ZrB₂C [#166]
functional: DFT (LDA)
lowest optical phonon at the zone centre (negative if imaginary): -81.32 cm⁻¹

TaW3 [Immm]
functional: PET-OMAD-S (machine-learned potential)
lowest optical phonon at the zone centre (negative if imaginary): 136.6 cm⁻¹

Sc₂Ag₂Cu₂CdIn [#115]
functional: DFT-PBEsol
lowest optical phonon at the zone centre (negative if imaginary): 28.13 cm⁻¹

Cr5Ni3 [Cmmm]
functional: DFT-PBEsol
lowest optical phonon at the zone centre (negative if imaginary): 137.3 cm⁻¹

LuScH2ClI3 [P3m1]
functional: rVV10
lowest optical phonon at the zone centre (negative if imaginary): 10.76 cm⁻¹

ZrAgAl [#189]
functional: DFT-r2SCAN
lowest optical phonon at the zone centre (negative if imaginary): 90.73 cm⁻¹

Cu₃VSSe₃ [#160]
functional: PET-OMat-S+D3(BJ) (machine-learned potential)
lowest optical phonon at the zone centre (negative if imaginary): 70.73 cm⁻¹

Cs₂CdZnF₆ [#225]
functional: PET-MAD-S 1.6 (machine-learned potential)
lowest optical phonon at the zone centre (negative if imaginary): 84.63 cm⁻¹

CrTa₄NbGe₆ [#10]
functional: DFT-PBEsol
lowest optical phonon at the zone centre (negative if imaginary): -74.70 cm⁻¹

Li₄UO₅ [#87], +2.25% biaxial strain in (001), no Poisson relaxation
functional: MACE-MPA-0 (machine-learned potential)
lowest optical phonon at the zone centre (negative if imaginary): 93.15 cm⁻¹

NbRu₄Al [#216]
functional: PET-OMat-S (machine-learned potential)
lowest optical phonon at the zone centre (negative if imaginary): -67.94 cm⁻¹

In₂Ga₂Al₂SbN₅ [#5]
functional: PET-MAD-S 1.6 (machine-learned potential)
lowest optical phonon at the zone centre (negative if imaginary): 53.46 cm⁻¹

Hg₄S₃Te [#6]
functional: PET-OMat-S (machine-learned potential)
lowest optical phonon at the zone centre (negative if imaginary): 10.48 cm⁻¹

BaV₂O₅ [#12]
functional: PET-OMat-S (machine-learned potential)
lowest optical phonon at the zone centre (negative if imaginary): -258.0 cm⁻¹

CsRb₃Mn₂Sb₄ [#38]
functional: MACE-MPA-0 (machine-learned potential)
lowest optical phonon at the zone centre (negative if imaginary): 33.92 cm⁻¹

MgAg₂SnS₄ [#121]
functional: PET-OMAD-S (machine-learned potential)
lowest optical phonon at the zone centre (negative if imaginary): 46.95 cm⁻¹